formula  space group  case  method  result
intermetallic V5W2  R-3m  keeping the Ta5W2 lattice  HSE06 hybrid DFT  N(E) within ~0.2 eV of E_F 0.891 states/eV per atom
cobalt iridium silicide CoIr2Si4  C2/m  -  optPBE-vdW  N(E) within ~0.2 eV of E_F 0.330 states/eV per atom; electron spin polarization in an energy window around E_F 4.79 %; largest on-site spin moment 0.360 μ_B
intermetallic Ta2Mo3  C2/m  -  SCAN  N(E) within ~0.2 eV of E_F 0.520 states/eV per atom
intermetallic SrMg2Hg6  Immm  biaxially strained by +2.4% in the (001) plane  DFT (PBEsol)  N(E) within ~0.2 eV of E_F 0.366 states/eV per atom; mean biaxial stress (tension positive) 1.057 GPa
intermetallic BaZnIn  P-6m2  -  DFT (PBEsol)  N(E) within ~0.2 eV of E_F 0.651 states/eV per atom; mean carrier speed at the Fermi energy 4.074 10⁵ m/s; energy per atom referenced to the C2/m structure 32.89 meV atom⁻¹
barium copper titanium hydride BaCuTiH6  F-43m  keeping the SrCuTiH6 lattice  DFT (PBEsol)  N(E) within ~0.2 eV of E_F 0.844 states/eV per atom; electron spin polarization in an energy window around E_F 83.41 %; largest on-site spin moment 0.703 μ_B
zirconium vanadium chromium nitride Zr2VCr2N5  R3m  -  r2SCAN meta-GGA  N(E) within ~0.2 eV of E_F 0.367 states/eV per atom; electron spin polarization in an energy window around E_F 22.51 %; largest on-site spin moment 2.636 μ_B
Ge2SnTe4  C2/m  -  DFT-LDA  N(E) within ~0.2 eV of E_F 0.423 states/eV per atom